DFT results

compound & case & functional & bond distance of the new Cr-O bond in the product state [Å] \\
\hline
α-cristobalite SiO$_2$(101) terminated by 4.9 non-geminal single silanol groups per nm² & reaction O-H* + Cr(acac)3 → O-Cr(acac)2* + Hacac (first ligand exchange), 1.63 nm² cell & r2SCAN+rVV10 & 1.87 \\